DFT results

hafnium iridium copper silicide (Hf₂Ir₃CuSi₄) (P-4m2) by PET-OMat-S (machine-learned potential) => lowest Γ-point phonon frequency excluding acoustic modes (imaginary reported as negative) 54.60 cm⁻¹
strontium iron lead oxide (Sr₂FePbO₆) (I4/m) by CHGNet 0.3.0 (machine-learned potential) (remark: not the ground state) => lowest Γ-point phonon frequency excluding acoustic modes (imaginary reported as negative) -82.31 cm⁻¹
Zn₃Cd₅Se₄Te₄ (Cm) by PET-OMat-S (machine-learned potential) => lowest Γ-point phonon frequency excluding acoustic modes (imaginary reported as negative) 26.29 cm⁻¹
Cs₂NiBi₂ intermetallic (Cmcm) by PET-OMat-S (machine-learned potential) => lowest Γ-point phonon frequency excluding acoustic modes (imaginary reported as negative) 21.65 cm⁻¹
lead magnesium mercury telluride (Pb₃MgHg₂Te₆) (Cmmm) by MACE-MPA-0 (machine-learned potential) => lowest Γ-point phonon frequency excluding acoustic modes (imaginary reported as negative) -69.54 cm⁻¹
HgZn₃S₂Te₂ (R3m) by Stillinger-Weber (force field) => lowest Γ-point phonon frequency excluding acoustic modes (imaginary reported as negative) 36.45 cm⁻¹
Rh₂Ni₄In₇Sn intermetallic (Pm) by PET-OMat-S (machine-learned potential) => lowest Γ-point phonon frequency excluding acoustic modes (imaginary reported as negative) 53.90 cm⁻¹
NiAs-type titanium(II) telluride by LDA => lowest Γ-point phonon frequency excluding acoustic modes (imaginary reported as negative) 133.0 cm⁻¹
BeAg2PbS4 (I-42m) by PBEsol => lowest Γ-point phonon frequency excluding acoustic modes (imaginary reported as negative) 45.05 cm⁻¹
TiS₂ (titanium disulphide), 2D sheet by r²SCAN => lowest Γ-point phonon frequency excluding acoustic modes (imaginary reported as negative) 136.3 cm⁻¹
AuAlGeSe₄ (I-4) by PBEsol => lowest Γ-point phonon frequency excluding acoustic modes (imaginary reported as negative) 36.85 cm⁻¹
hafnium zirconium vanadium oxide (Hf₂ZrVO₈) (Pmm2) by MACE-MPA-0 (machine-learned potential) => lowest Γ-point phonon frequency excluding acoustic modes (imaginary reported as negative) 33.76 cm⁻¹
Sc₆SiTe₄S (C2/m) by PET-MAD-S 1.6 (machine-learned potential) => lowest Γ-point phonon frequency excluding acoustic modes (imaginary reported as negative) 54.08 cm⁻¹
PdPtAgZn (I4/mmm) by HSE06 => lowest Γ-point phonon frequency excluding acoustic modes (imaginary reported as negative) 87.96 cm⁻¹
GeC (germanium carbide) (R3m) by PBEsol => lowest Γ-point phonon frequency excluding acoustic modes (imaginary reported as negative) 20.43 cm⁻¹
MnCoNi₄ intermetallic (Pmmm) by MACE-MPA-0 (machine-learned potential) => lowest Γ-point phonon frequency excluding acoustic modes (imaginary reported as negative) 99.19 cm⁻¹
SrRh₂SiGe (I4mm) by PET-MAD-S 1.6 (machine-learned potential) => lowest Γ-point phonon frequency excluding acoustic modes (imaginary reported as negative) 128.2 cm⁻¹
CoSb₂O₆ (cobalt(II) antimonate) (P-31m) by PET-OMat-S (machine-learned potential) => lowest Γ-point phonon frequency excluding acoustic modes (imaginary reported as negative) 117.9 cm⁻¹
hafnium tungsten nitride (Hf₄WN₄) (I4/m) by MACE-MPA-0 (machine-learned potential) => lowest Γ-point phonon frequency excluding acoustic modes (imaginary reported as negative) 46.87 cm⁻¹
indium bismuth telluride (InBi₂Te₄) (Pbam) by MACE-MPA-0 (machine-learned potential) (remark: doubtful: it relaxed to a cell whose proportions differ from the given one's by over 8%) => lowest Γ-point phonon frequency excluding acoustic modes (imaginary reported as negative) 13.37 cm⁻¹
MnFe₄Co₂Pt intermetallic (I4/mmm) by r²SCAN => lowest Γ-point phonon frequency excluding acoustic modes (imaginary reported as negative) 120.8 cm⁻¹
La2Mo4O15 (P21/c), +1% biaxial strain in the (001) plane by PBEsol => lowest Γ-point phonon frequency excluding acoustic modes (imaginary reported as negative) 35.89 cm⁻¹
Ca4Ir2RuPtN4 (Fmmm) by PET-OMat-S (machine-learned potential) => lowest Γ-point phonon frequency excluding acoustic modes (imaginary reported as negative) 64.20 cm⁻¹
Ta₈Ru intermetallic (I4/mmm) by PET-OMAD-S (machine-learned potential) => lowest Γ-point phonon frequency excluding acoustic modes (imaginary reported as negative) 77.30 cm⁻¹